Computed values

formula & case & theory & remark & log10 of the zero-point-corrected reverse rate per second (at 125 °C) & log10 of the zero-point-corrected reverse rate per second (at 400 °C) \\
\hline
near-interface O vacancy in GeO$_{2}$/Ge(001) & 0.6 Å into the amorphous GeO2 from interface 1, total charge 0, reaction: Ge-Ge + HF → Ge-F + H-Ge & HISS + transition-state theory with a kT/h prefactor & one path at one site in one model; the bonds that change differ from those named; may include a change elsewhere in the stack; the products have a lower arrangement; not checked against measurements & -13.4 & -2.4 \\
Si-centred dangling bond with O₂Si back-bonds near the interface of SiO$_{2}$ on Si(001), model #2 & 0.9 Å into the amorphous SiO2 from interface 1, total charge 0, reaction: Si-H + H2O → Si-OH + H2 & r2SCAN + transition-state theory with a kT/h prefactor & one path at one site in one model; the products have a lower arrangement; not checked against measurements & -4.5 & 2.9 \\
near-interface oxygen vacancy in a-Al$_{2}$O$_{3}$/a-In$_{3}$GaZn$_{2}$O$_{8}$ & 1.4 Å into the amorphous Al2O3 from interface 2, total charge +2, reaction: H in the O vacancy + H on a nearby anion → the vacancy + H2 & HISS + transition-state theory with a kT/h prefactor & one path at one site in one model; the products have a lower arrangement; not checked against measurements & 6.0 & 9.1 \\
oxygen vacancy near the a-SiO$_{2}$/a-InGaZnO$_{4}$ interface (model 2) & 1.2 Å into the amorphous InGaZnO4 from interface 1, total charge 0, reaction: the O vacancy + H2 → 2 H on its cations & r2SCAN + transition-state theory with a kT/h prefactor & one path at one site in one model; the products have a lower arrangement; not checked against measurements & 3.6 & 7.7 \\
As dangling-bond centre with one As, one Ga and one In neighbour near the interface of Al$_{2}$O$_{3}$ and As-terminated In$_{0.5}$Ga$_{0.5}$As(001) & 1.4 Å into the In0.5Ga0.5As from interface 2, the lower As-terminated (001) face of In0.5Ga0.5As against Al2O3, total charge 0, reaction: among the atoms of As• + HF, a step that breaks As-H and forms As-H & r2SCAN+rVV10 + transition-state theory with a kT/h prefactor & one path at one site in one model; a more direct path may be much lower; more than one step, with one saddle converged; the products have a lower arrangement; not checked against measurements & -11.7 & -1.4 \\
SiO$_{2}$ on Si$_{0.75}$Ge$_{0.25}$(001) strained to the silicon lattice & Si dangling bond (backed by two Si and one Ge, a model of the Pb1 centre) near the interface, 1.0 Å into the Si0.75Ge0.25 from interface 1, total charge 0, reaction: Si-H + HF → Si-F + H2 & r2SCAN + transition-state theory with a kT/h prefactor & one path at one site in one model; the products have a lower arrangement; not checked against measurements & -5.7 & 2.1 \\
a regular Si-Si bond near the interface of SiO2 on Si0.5Ge0.5(001) strained to Si & 1.6 Å into the Si0.5Ge0.5 from interface 1, total charge 0, reaction: Si-Si + HF → Si-F + H-Si & HISS + transition-state theory with a kT/h prefactor & one path at one site in one model; the products have a lower arrangement; not checked against measurements & -9.6 & -0.2 \\
Ge2O≡Si• center near the interface of HfO$_{2}$/SiO$_{2}$ with Si$_{0.75}$Ge$_{0.25}$(001) coherently strained to Si & 0.4 Å into the Si0.75Ge0.25 from interface 4, the lower (001) face of Si0.75Ge0.25 against SiO2, total charge 0, reaction: Si-H + H′2 → Si-H′ + HH′ & r2SCAN+rVV10 + transition-state theory with a kT/h prefactor & one path at one site in one model; the same calculation in HSE06 missed its lab check & -16.3 & -4.2 \\
near-interface oxygen vacancy in a-Al$_{2}$O$_{3}$/a-InGaZn$_{4}$O$_{7}$ & 0.7 Å into the amorphous Al2O3 from interface 1, total charge +2, reaction: H in the O vacancy + H on a nearby anion → the vacancy + H2 & r2SCAN + transition-state theory with a kT/h prefactor & one path at one site in one model; not checked against measurements & 3.9 & 7.8 \\
near-interface Si dangling bond (back bonds: 2 Si, 1 O) in a HfO$_{2}$/SiO$_{2}$/Si(001) stack & 0.5 Å into the Si from interface 4, the lower (001) face of Si against SiO2, total charge 0, reaction: among the atoms of Si-H + HF, a step that breaks Si-H, O-H and Hf-F and forms Si-F, Hf-H and H-H & r2SCAN+rVV10 + transition-state theory with a kT/h prefactor & one path at one site in one model; a more direct path may be much lower; not checked against measurements & -20.0 & -6.3 \\
oxygen atom at a regular site near the amorphous Al$_{2}$O$_{3}$/amorphous InGaZnO$_{4}$ interface & 0.2 Å into the amorphous InGaZnO4 from interface 1, total charge +1, reaction: O-H → H on another O, sought towards the channel's middle & HISS + transition-state theory with a kT/h prefactor & one path at one site in one model; not checked against measurements & 9.8 & 11.3 \\
a C dangling bond (backed by three Si) near the interface of SiO2 on the polar faces of 4H-SiC & 0.8 Å into the 4H-SiC from interface 2, the C face, (000-1), of 4H-SiC against SiO2, total charge 0, reaction: C• + H2 → C-H + H & RPBE + transition-state theory with a kT/h prefactor & one path at one site in one model; the H2 is bound to the site; the released atom ends up bonded, not free; no saddle lies above both ends; the same calculation in HSE06 missed its lab check & 4.0 & 7.9 \\
near-interface oxygen vacancy in a-Al$_{2}$O$_{3}$/a-SiO$_{2}$ & 2.1 Å into the amorphous Al2O3 from interface 1, total charge +1, reaction: H in the O vacancy → the vacancy + H on a nearby anion & HSE06 + transition-state theory with a kT/h prefactor & one path at one site in one model; the products have a lower arrangement; not checked against measurements & 8.9 & 10.8 \\
Si$_{4}$O$_{5}$N$_{2}$/Si(001) interface & Si dangling bond (backed by three Si, a centre of the Pb family) near the interface, 0.9 Å into the Si from interface 1, total charge 0, reaction: Si• + HF → Si-F + H & HISS + transition-state theory with a kT/h prefactor & one path at one site in one model; a route with other bond changes is lower; the released atom ends up bonded, not free; an end point may not be fully relaxed; more than one step, with one saddle converged; not checked against measurements & -4.5 & 2.9 \\
Ga dangling bond back-bonded to three N atoms near the interface of SiO$_{2}$ on the polar faces of GaN & 0.7 Å into the GaN from interface 1, the Ga face, (0001), of GaN against SiO2, total charge 0, reaction: among the atoms of Ga• + HF, a step that breaks Ga-O, Ga-F, Ga-O and O-H and forms Ga-F and H-H & HISS + transition-state theory with a kT/h prefactor & one path at one site in one model; a more direct path may be much lower; an end point may not be fully relaxed; may include a change elsewhere in the stack; more than one step, with one saddle converged; not checked against measurements & 3.0 & 7.3 \\
an O vacancy near the interface of amorphous HfO2 on amorphous InGa3Zn2O8 & 6.3 Å into the amorphous InGa3Zn2O8 from interface 1, total charge +1, reaction: H in the O vacancy → the vacancy + H on a nearby anion & HISS + transition-state theory with a kT/h prefactor & one path at one site in one model; the products have a lower arrangement; not checked against measurements & -0.9 & 5.0 \\